DFT results

orthorhombic FeGeOSe in #29
functional: HSEsol
remark: not the ground state
directionally averaged hole effective mass (harmonic mean): 0.578 m0
maximum local spin moment: 3.423 μB

MnPdPtO6 in P312
functional: TASK
directionally averaged hole effective mass (harmonic mean): 2.722 m0
maximum local spin moment: 3.227 μB

CdAl4As2P2S in Pm
functional: r2SCAN+D4
directionally averaged hole effective mass (harmonic mean): 0.384 m0
optical transition energy (median): 5.232 eV

KCaClBr2 in Cmcm
functional: DFT-PBEsol
directionally averaged hole effective mass (harmonic mean): 1.252 m0
Hill shear modulus: 11.00 GPa
VRH-averaged elastic modulus E: 28.24 GPa
Poisson's ratio from the Hill-averaged bulk and shear moduli: 0.283
longitudinal sound speed in the polycrystalline material: 3.445 km s⁻¹

hexagonal MoTe2 in #187
functional: LAK
remark: doubtful
directionally averaged hole effective mass (harmonic mean): 1.774 m0

orthorhombic Sr3BaO8 in #71
functional: SOGGA
remark: doubtful
directionally averaged hole effective mass (harmonic mean): 2.560 m0

monoclinic Ag6Na4RbCsP4 in #10
functional: DFT-r2SCAN
directionally averaged hole effective mass (harmonic mean): 0.299 m0
mixing energy relative to RbNa2Ag3P2 and CsNa2Ag3P2 in the R-3m structure: 0.848 meV atom⁻¹

monoclinic GaBiO3 in #14
functional: DFT-PBEsol
directionally averaged hole effective mass (harmonic mean): 1.828 m0
Hill shear modulus: 30.88 GPa
VRH-averaged elastic modulus E: 78.71 GPa
Poisson's ratio from the Hill-averaged bulk and shear moduli: 0.275
longitudinal sound speed in the polycrystalline material: 3.606 km s⁻¹